First-principles data

r²SCAN run on ZrRuAl (space group Cmcm, #63) finished: ε″ (interband, 3 eV) = 16, ε″ (interband, 5 eV) = 9.8
r²SCAN run on Zr₄Al₃ (space group P6/mmm, #191) finished: ε″ (interband, 0.5 eV) = 42, ε″ (interband, 0.75 eV) = 61, ε″ (interband, 1 eV) = 45, ε″ (interband, 1.25 eV) = 35, ε″ (interband, 1.5 eV) = 32, ε″ (interband, 2 eV) = 26
r²SCAN run on neptunium diarsenide (NpAs₂) (space group P4/nmm, #129) finished: ε″ (interband, 3 eV) = 13, ε″ (interband, 5 eV) = 9.4
r²SCAN run on Ba2SrAu2 (space group P4/mbm) finished: ε″ (interband, 3 eV) = 1.6, ε″ (interband, 5 eV) = 6.1
r²SCAN run on PdCu₂ (space group I4/mmm, #139) finished: ε″ (interband, 3 eV) = 9.2, ε″ (interband, 5 eV) = 5.0
r²SCAN run on Pd₄TlSb₂As (space group Imm2, #44) finished: ε″ (interband, 3 eV) = 9.7, ε″ (interband, 5 eV) = 6.9
r²SCAN run on Sr₆RhPt (space group P-31c, #163) finished: ε″ (interband, 3 eV) = 4.2, ε″ (interband, 5 eV) = 2.6
r²SCAN run on LaNiCuGa₂ (space group P4/nmm, #129) finished: ε″ (interband, 3 eV) = 8.5, ε″ (interband, 5 eV) = 7.5
r²SCAN run on NbNiAu (space group C2/m, #12) finished: ε″ (interband, 0.5 eV) = 36, ε″ (interband, 0.75 eV) = 33, ε″ (interband, 1 eV) = 32, ε″ (interband, 1.25 eV) = 32, ε″ (interband, 1.5 eV) = 29, ε″ (interband, 2 eV) = 25
r²SCAN run on W₁₃Mo₃ (space group Amm2, #38) finished: ε″ (interband, 3 eV) = 21, ε″ (interband, 5 eV) = 22
r²SCAN run on La₂Rh₅SnB₂ (space group P4/mbm, #127) finished: ε″ (interband, 0.5 eV) = 44, ε″ (interband, 0.75 eV) = 20, ε″ (interband, 1 eV) = 15, ε″ (interband, 1.25 eV) = 13, ε″ (interband, 1.5 eV) = 13, ε″ (interband, 2 eV) = 15
r²SCAN run on RhCu2Au (space group P4/mmm) finished: ε″ (interband, 0.5 eV) = 72, ε″ (interband, 0.75 eV) = 49, ε″ (interband, 1 eV) = 41, ε″ (interband, 1.25 eV) = 42, ε″ (interband, 1.5 eV) = 33, ε″ (interband, 2 eV) = 24
r²SCAN run on titanium nickelide (TiNi) (space group P-3, #147) finished: ε″ (interband, 0.5 eV) = 106, ε″ (interband, 0.75 eV) = 71, ε″ (interband, 1 eV) = 46, ε″ (interband, 1.25 eV) = 30, ε″ (interband, 1.5 eV) = 19, ε″ (interband, 2 eV) = 15
r²SCAN run on NiAuIn₂ (space group P-3m1, #164) finished: ε″ (interband, 3 eV) = 11, ε″ (interband, 5 eV) = 4.0
r²SCAN run on La₂RuAg (space group P2/m, #10) finished: ε″ (interband, 0.5 eV) = 27, ε″ (interband, 0.75 eV) = 27, ε″ (interband, 1 eV) = 22, ε″ (interband, 1.25 eV) = 27, ε″ (interband, 1.5 eV) = 31, ε″ (interband, 2 eV) = 25
r2SCAN+rVV10 run on SrMgSb₂ (space group P4/nmm, #129) finished: ε″ (interband, 3 eV) = 13, ε″ (interband, 5 eV) = 8.3
r²SCAN run on CoGe2 (space group Fm-3m) finished: ε″ (interband, 0.5 eV) = 43, ε″ (interband, 0.75 eV) = 26, ε″ (interband, 1 eV) = 21, ε″ (interband, 1.25 eV) = 15, ε″ (interband, 1.5 eV) = 14, ε″ (interband, 2 eV) = 14
r²SCAN run on Pd₅CuZn₆ (space group Cmmm, #65) finished: ε″ (interband, 3 eV) = 8.1, ε″ (interband, 5 eV) = 7.1
r²SCAN run on TiTa2Ir (space group Ama2) finished: ε″ (interband, 3 eV) = 16, ε″ (interband, 5 eV) = 11
r²SCAN run on BaCuS₂ (space group P4/nmm, #129) finished: ε″ (interband, 0.5 eV) = 3.4, ε″ (interband, 0.75 eV) = 2.9, ε″ (interband, 1 eV) = 2.7, ε″ (interband, 1.25 eV) = 2.0, ε″ (interband, 1.5 eV) = 2.5, ε″ (interband, 2 eV) = 1.4
r²SCAN run on BaSrSn₄ (space group P2/m, #10) finished: ε″ (interband, 3 eV) = 20, ε″ (interband, 5 eV) = 5.8
r²SCAN run on Mg4Pd2Ga5 (space group P2/m) finished: ε″ (interband, 0.5 eV) = 174, ε″ (interband, 0.75 eV) = 88, ε″ (interband, 1 eV) = 66, ε″ (interband, 1.25 eV) = 45, ε″ (interband, 1.5 eV) = 30, ε″ (interband, 2 eV) = 19
r²SCAN run on TiMn₂Ga₄ (space group I4/mmm, #139) finished: ε″ (interband, 3 eV) = 17, ε″ (interband, 5 eV) = 12
r²SCAN run on ScTi₂Ru₃ (space group P4/mmm, #123) finished: ε″ (interband, 3 eV) = 29, ε″ (interband, 5 eV) = 14
r²SCAN run on Pd₁₂Sn₃Bi (space group P4/mmm, #123) finished: ε″ (interband, 3 eV) = 12, ε″ (interband, 5 eV) = 6.3
r²SCAN run on Sr₂Ag₄InSn₃ (space group P-4m2, #115) finished: ε″ (interband, 0.5 eV) = 59, ε″ (interband, 0.75 eV) = 35, ε″ (interband, 1 eV) = 21, ε″ (interband, 1.25 eV) = 19, ε″ (interband, 1.5 eV) = 17, ε″ (interband, 2 eV) = 7.6
r²SCAN run on W₃Ir₅ (space group Cmmm, #65) finished: ε″ (interband, 0.5 eV) = 84, ε″ (interband, 0.75 eV) = 80, ε″ (interband, 1 eV) = 62, ε″ (interband, 1.25 eV) = 62, ε″ (interband, 1.5 eV) = 51, ε″ (interband, 2 eV) = 35
r²SCAN run on Ti₈PtAu₃ (space group P4/mmm, #123) finished: ε″ (interband, 0.5 eV) = 48, ε″ (interband, 0.75 eV) = 39, ε″ (interband, 1 eV) = 33, ε″ (interband, 1.25 eV) = 33, ε″ (interband, 1.5 eV) = 37, ε″ (interband, 2 eV) = 25
r2SCAN+rVV10 run on Sr₂PdCuSb₂ (space group P-6m2, #187) finished: ε″ (interband, 0.5 eV) = 10, ε″ (interband, 0.75 eV) = 6.7, ε″ (interband, 1 eV) = 9.9, ε″ (interband, 1.25 eV) = 3.3, ε″ (interband, 1.5 eV) = 7.5, ε″ (interband, 2 eV) = 12
r²SCAN run on Cu₇Ga (space group Fm-3m, #225) finished: ε″ (interband, 0.5 eV) = 72, ε″ (interband, 0.75 eV) = 55, ε″ (interband, 1 eV) = 17, ε″ (interband, 1.25 eV) = 9.2, ε″ (interband, 1.5 eV) = 6.5, ε″ (interband, 2 eV) = 6.7
r²SCAN run on V₂NiGa (space group Immm, #71) finished: ε″ (interband, 0.5 eV) = 64, ε″ (interband, 0.75 eV) = 62, ε″ (interband, 1 eV) = 34, ε″ (interband, 1.25 eV) = 34, ε″ (interband, 1.5 eV) = 26, ε″ (interband, 2 eV) = 19
r²SCAN run on Ba₂Zn₃Sn₄Ge (space group P-4m2, #115) finished: ε″ (interband, 3 eV) = 17, ε″ (interband, 5 eV) = 5.9